Calculated properties

the gas-phase dissociative electron attachment e⁻ + MoSCl → MoS + Cl⁻ by ωB97M-V//ωB97X-D3(BJ) (remark: not checked against measurements) → thermochemical threshold energy at 0 K 0.86 eV